At the r2SCAN level, a Zn atom (neighbours O at 1.89, 1.93 and 2.14 Å; H at 1.67 Å; nearest metal Zn at 2.80 Å; 1.67 Å from the defect) at an O vacancy holding one H (charge -1; as H on metal; the missing O was bonded to 1 In and 2 Zn; nearest metals Zn at 1.2 Å, In at 1.9 Å, Zn at 2.1 Å, Ga at 3.1 Å and Zn at 3.7 Å) in reduced-density amorphous InGaZnO4 (ρ = 5.53 g cm⁻³) (remark: not checked against measurements; a learned potential made the glass; metals trap two of the electrons, and in HSE06 such forms are almost never as stable as charge +1; includes a lasting rearrangement of the glass; without the cell's charged background, about 0.2 eV higher per unit of positive charge; with the core hole its sign may differ) shows a Zn 1s binding energy shift in the initial-state approximation, relative to the Zn mean in the pristine film of 0.52 eV and an initial-state Zn 1s core-level shift (CLS) from the same atom's binding energy in the pristine structure of 0.53 eV.